Relaxed structures from a DFT study of the aqueous cleavage of the Si-O bond of Si(OH)3-OSi(CH3)3 (a cluster model of a silylated oxide or low-k film) by HF with H3O⁺; 3 further explicit waters, its parts already together

They can include metastable forms and fragments. Learned potentials proposed many of the starting structures.

The reactants' complex (3 C, 1 F, 22 H, 8 O and 2 Si atoms, charge +1, singlet), relaxed in B3LYP-D4 in a continuum of water:
36
pbc="F F F"
C -1.612 -3.102 -2.118
Si -1.621 -1.701 -0.891
C -0.768 -2.17 0.697
C -3.347 -1.08 -0.571
O -0.768 -0.435 -1.589
Si 0.527 0.513 -1.565
O 0.314 1.798 -0.58
O 0.931 1.035 -3.056
O 1.861 -0.274 -0.989
F 3.764 2.572 1.252
O 2.848 0.174 1.383
O -1.125 1.489 1.652
O 2.18 3.658 -0.138
O 0.921 0.242 2.992
H -0.582 -3.432 -2.331
H -2.08 -2.799 -3.068
H -2.173 -3.966 -1.722
H 0.27 -2.495 0.516
H -0.744 -1.317 1.393
H -1.304 -2.998 1.191
H -3.972 -1.882 -0.146
H -3.339 -0.241 0.144
H -3.824 -0.733 -1.502
H -0.25 1.699 0.235
H 0.261 1.463 -3.61
H 2.181 -1.077 -1.428
H 3.052 3.088 0.641
H 2.036 0.191 2.051
H 3.245 1.098 1.355
H 2.487 -0.023 0.461
H -1.928 0.959 1.517
H -1.43 2.318 2.056
H 1.771 4.42 0.305
H 1.445 3.005 -0.313
H 0.139 0.66 2.552
H 0.637 -0.656 3.225

The products' complex (3 C, 1 F, 22 H, 8 O and 2 Si atoms, charge +1, singlet), relaxed in B3LYP-D4 in a continuum of water:
36
pbc="F F F"
C 2.488 -0.383 -1.76
Si 2.227 -0.363 0.08
C 2.834 1.208 0.874
C 2.917 -1.873 0.922
O 0.532 -0.395 0.239
Si -2.144 2.174 -0.035
O -3.458 1.238 0.009
O -2.644 3.599 -0.619
O -0.902 1.59 -0.907
F -1.591 2.358 1.476
O -0.902 -0.399 2.523
O -2.901 -1.274 0.865
O -1.671 -0.219 -2.911
O -1.199 -1.849 -1.006
H 2.013 0.491 -2.233
H 2.057 -1.294 -2.208
H 3.564 -0.361 -2.002
H 3.93 1.291 0.783
H 2.383 2.092 0.393
H 2.579 1.231 1.946
H 2.665 -1.875 1.996
H 4.016 -1.896 0.833
H 2.517 -2.795 0.471
H -3.363 0.299 0.311
H -2.001 4.297 -0.814
H 0.132 -0.407 1.148
H -3.574 -1.88 1.214
H -0.596 -0.844 3.329
H -0.421 -1.367 -0.555
H -1.079 0.521 2.782
H -2.274 -1.077 1.604
H -1.421 -1.266 -1.83
H -1.066 -0.311 -3.664
H -1.371 0.578 -2.422
H -0.321 0.895 -0.493
H -1.957 -1.734 -0.339

An intermediate (3 C, 1 F, 22 H, 8 O and 2 Si atoms, charge +1, singlet), relaxed in B3LYP-D4 in a continuum of water:
36
pbc="F F F"
C -1.383 -0.339 -2.127
Si 0.144 0.666 -1.766
C 1.636 -0.041 -2.626
C -0.128 2.457 -2.19
O 0.381 0.536 -0.093
Si 1.703 0.666 0.904
O 1.451 1.378 2.393
O 3.076 -0.206 0.579
O 1.042 -0.914 1.764
F 2.295 2.084 0.2
O -2.577 -2.149 0.82
O -1.893 0.332 1.215
O 0.087 -2.821 0.325
O -1.036 0.986 3.504
H -1.241 -1.395 -1.845
H -2.258 0.049 -1.581
H -1.612 -0.301 -3.205
H 1.479 -0.027 -3.718
H 1.809 -1.086 -2.321
H 2.547 0.539 -2.409
H 0.769 3.061 -1.983
H -0.966 2.873 -1.608
H -0.374 2.563 -3.261
H 1.724 2.307 2.442
H 0.712 -1.672 1.164
H 1.614 -1.304 2.445
H 3.763 0.299 0.119
H -1.031 0.406 0.691
H -3.215 -2.231 0.091
H -2.975 -2.627 1.567
H -2.201 -0.63 1.127
H -1.636 0.542 2.201
H 0.292 -2.727 -0.618
H -0.883 -2.668 0.399
H -0.092 1.123 3.24
H -1.023 0.269 4.158

An intermediate (3 C, 1 F, 22 H, 8 O and 2 Si atoms, charge +1, singlet), relaxed in B3LYP-D4 in a continuum of water:
36
pbc="F F F"
C -3.256 -0.488 -1.101
Si -1.708 -0.81 -0.127
C -1.034 -2.51 -0.47
C -1.915 -0.526 1.697
O -0.473 0.261 -0.713
Si -0.076 2.012 -0.373
O 1.014 1.439 0.836
O 0.491 2.128 -1.923
O -1.661 2.247 0.025
F 0.384 3.588 0.045
O 1.837 -0.847 1.386
O 1.079 -0.817 -2.393
O 2.501 2.983 2.235
O 2.66 -2.333 -0.762
H -3.658 0.517 -0.907
H -4.026 -1.228 -0.828
H -3.061 -0.585 -2.182
H -0.863 -2.675 -1.545
H -1.763 -3.262 -0.123
H -0.088 -2.68 0.065
H -2.606 -1.289 2.095
H -0.958 -0.629 2.23
H -2.334 0.465 1.916
H 1.303 0.443 1.019
H 0.901 2.978 -2.139
H -1.867 3.126 0.374
H 2.654 2.615 3.121
H 0.17 -0.174 -1.409
H 1.192 -1.387 1.87
H 2.127 -1.401 0.619
H 1.611 -0.117 -2.802
H 1.714 -1.377 -1.884
H 2.111 3.859 2.39
H 1.583 2.087 1.389
H 3.62 -2.348 -0.905
H 2.392 -3.266 -0.729

An intermediate (3 C, 1 F, 22 H, 8 O and 2 Si atoms, charge +1, singlet), relaxed in B3LYP-D4 in a continuum of water:
36
pbc="F F F"
C -0.65 1.944 -2.37
Si 0.145 1.539 -0.742
C 1.93 2.061 -0.7
C -0.791 2.229 0.702
O 0.208 -0.192 -0.584
Si -0.931 -1.551 -1.182
O -2.188 -0.564 -0.697
O -0.216 -1.408 -2.672
O -0.2 -2.511 -0.008
F -1.967 -2.803 -1.68
O 2.606 -1.024 0.094
O -2.434 -0.348 2.096
O 1.8 -0.095 2.57
O -0.242 -1.615 2.443
H -1.678 1.557 -2.432
H -0.691 3.041 -2.479
H -0.069 1.538 -3.212
H 1.99 3.152 -0.846
H 2.4 1.823 0.267
H 2.512 1.578 -1.501
H -1.863 1.993 0.65
H -0.681 3.327 0.708
H -0.392 1.842 1.652
H -3.062 -0.879 -0.97
H -0.562 -2.026 -3.333
H -0.477 -3.44 -0.028
H -2.436 -0.345 1.11
H 2.723 -1.986 0.049
H 1.127 -0.538 -0.356
H 3.334 -0.644 -0.426
H -3.192 -0.896 2.353
H -1.117 -1.072 2.407
H 2.4 -0.318 3.299
H 2.264 -0.372 1.746
H -0.161 -2.021 1.518
H 0.561 -0.975 2.553

An intermediate (3 C, 1 F, 22 H, 8 O and 2 Si atoms, charge +1, singlet), relaxed in B3LYP-D4 in a continuum of water:
36
pbc="F F F"
C -1.501 -1.827 -1.139
Si -1.571 -1.603 0.712
C -1.352 -3.225 1.605
C -3.161 -0.772 1.218
O -0.344 -0.565 1.168
Si 1.197 -0.212 0.791
O 0.793 1.591 1.117
O 1.5 0.242 -0.846
O 2.394 -0.009 1.912
F 1.665 -1.782 0.397
O -1.309 2.483 -0.253
O 2.546 3.445 0.362
O 2.089 -1.45 -2.666
O 1.041 2.496 -1.821
H -0.57 -2.329 -1.449
H -1.553 -0.853 -1.653
H -2.349 -2.441 -1.486
H -2.179 -3.914 1.365
H -0.406 -3.714 1.318
H -1.343 -3.074 2.697
H -3.178 -0.576 2.303
H -3.286 0.19 0.695
H -4.028 -1.408 0.973
H -0.049 1.923 0.691
H 1.309 1.189 -1.278
H 2.97 -0.78 2.024
H 1.496 2.28 0.94
H -2.001 1.817 -0.395
H -1.771 3.268 0.083
H 2.094 -1.025 -3.54
H 2.492 4.318 0.782
H 3.487 3.203 0.391
H 1.74 -0.455 -1.562
H 1.401 -2.133 -2.724
H 1.605 3.05 -1.238
H 0.129 2.655 -1.494
